Task: estimate the DFT-PBEsol result for ScZnAsO (P4/nmm).
Answer: hole mass (harmonic mean over directions) 0.351 m_e, shear modulus (Hill average) 31.99 GPa, Young's modulus (Hill average) 85.69 GPa, elastic constant C11 200.2 GPa and elastic constant C12 45.00 GPa

Task: estimate the SevenNet-0 (machine-learned potential) result for A15 V3Ge (Pm-3n) (+2.4% uniaxial strain along [110], other dimensions held).
Answer: energy relative to the unstrained cell 5.630 meV/atom and uniaxial stress, positive in tension 5.451 GPa

Task: estimate the DFT-HSE06 result for Hf3MoGa2 (P2/m).
Answer: density of states within about 0.4 eV of the Fermi level 0.234 states/eV per atom

As measured, unstrained TiAl (phase not stated) has a band gap of 0 eV (metallic, no gap).
Q: What does DFT-HSE06 give for L10 TiAl (+1.2% shear strain between [001] and [110])?
A: The computed band gap is 0.0 eV.

Q: What does PET-MAD-S 1.6 (machine-learned potential) give for CsScBiH (P3m1)?
A: The lowest optical phonon at the zone centre (negative if imaginary) is 56.86 cm⁻¹.

Q: What does DFT-PBEsol give for AuIrTe2 (R-3m)?
A: The computed smallest direct gap is 1.099 eV.

Q: What does SevenNet-0 (machine-learned potential) give for Y2PdTe (R-3m)?
A: The formation energy is -1.1 eV per atom.

Q: What does B1WC give for Ag2CdPbS4 (I-42m)?
A: The computed smallest direct gap is 0.344 eV.

Q: What does DFT-PBEsol give for KAlH2 (Cmcm) (remark: doubtful)?
A: The hole mass (harmonic mean over directions) is 0.327 m_e.

Task: estimate the SCAN result for Sn3C5 (P-43m).
Answer: volume 13 Å³ per atom

Q: What does N12 give for MgGd3O (Pm-3m) (remark: not the ground state)?
A: The magnetic moment is 4.2 μB per atom.

Q: What does DFT-PBEsol give for SrMg2CuGa (I4mm)?
A: The volume is 23 Å³ per atom.

Q: What does LC-ωPBE give for SnSi2Ge3 (Cm) (+1% biaxial strain in the (001) plane)?
A: The computed smallest direct gap is 5.652 eV.

Q: What does DFT-r2SCAN give for Ba2CaWO6 (I4/m)?
A: The formation energy is -3.1 eV per atom.

Task: estimate the PET-OMat-S (machine-learned potential) result for Hf2ZnN (R-3m) (-2.4% biaxial strain in the (0001) plane).
Answer: volume 15 Å³ per atom

Q: What does PET-OMat-S (machine-learned potential) give for ZnIn2SnP4 (I-42m)?
A: The lowest optical phonon at the zone centre (negative if imaginary) is 72.20 cm⁻¹, the mean lattice thermal conductivity at 300 K is 34.06 W/(m K), the lattice thermal conductivity across the c axis at 300 K is 34.14 W/(m K), the lattice thermal conductivity along the c axis at 300 K is 33.90 W/(m K) and the mean lattice thermal conductivity at 300 K with a single isotope of each element is 36.23 W/(m K).

Task: estimate the B3LYP result for Ba2OsBiO6 (R-3) (+1.5% uniaxial strain along [1-100]) (remark: not the ground state).
Answer: largest spin moment on one atom 1.686 μB, energy relative to the unstrained cell 0.998 meV/atom and uniaxial stress, positive in tension 1.721 GPa

Q: What does MACE-MPA-0 (machine-learned potential) give for NbFe2In (Fm-3m) (+2% biaxial strain in the (110) plane, other dimensions held) (remark: without LO-TO splitting)?
A: The highest zone-center phonon is 186 cm⁻¹.

Q: What does DFT-HSE06 give for Cd4MgBeS2Se4 (Cm)?
A: The density is 4.741 g/cm³, the mean distance to the nearest neighbour is 2.434 Å, the lattice constant a is 21.49 Å, the lattice constant b is 4.131 Å, the lattice constant c is 7.212 Å and the β of the conventional cell is 109.2 °.

In experiments on Ru2Si3 (orthorhombic, Pbcn), the band gap is 0.7 eV (bulk sample, from intrinsic conduction, high-temperature resistivity).
Q: What does HSEsol give for Ru2Si3 (P-3m1)?
A: The computed band gap is 0.0 eV.

Q: What does DFT-HSE06 give for BaPd2Sn (C2/m)?
A: The density of states within about 0.4 eV of the Fermi level is 0.500 states/eV per atom.

Task: estimate the vdW-DF2 result for Sn2NbTe2 (I4/mmm) (remark: without LO-TO splitting).
Answer: highest zone-center phonon 142 cm⁻¹

Task: estimate the DFT-HSE06 result for marcasite FeS2 (Pnnm).
Answer: computed band gap 2.3 eV

Task: estimate the DFT-PBEsol result for BaCaI4 (Cmmm).
Answer: volume 47 Å³ per atom